We ran r²SCAN+rVV10 on ReSe2Cl12 in Fdd2, no. 43 and found that its effective mass of electrons along the crystallographic a axis is 8.9 m_e and its effective mass of electrons along the crystallographic b axis is 9.3 m_e. When CuFeIBr3 in P1, no. 1 is calculated with r²SCAN+U+rVV10, the Br 4p PDOS per atom integrated over occupied states is 5.5 and the occupied Br 4p band center relative to the valence band maximum is -2.95 eV. We ran r²SCAN shifted to the HSE06 gap on La2GaN3 in C2/c, no. 15 and found that its refractive index at 589 nm in a direction 7° from the a axis is 2.74, its 589 nm index of refraction with vibration direction nearly normal to (001) is 2.83 and its refractive index n_b at 589 nm is 2.92. When Pb7SBr12 in R-3, no. 148 is calculated with r²SCAN+rVV10, the Pb 6s PDOS per atom integrated over occupied states is 2.0, the occupied Pb 6s band center relative to the valence band maximum is -6.68 eV, the Pb 6p PDOS per atom integrated over occupied states is 1.4, the S 3p PDOS per atom integrated over occupied states is 4.8, the occupied S 3p band center relative to the valence band maximum is -1.70 eV and the Br 4p PDOS per atom integrated over occupied states is 5.4.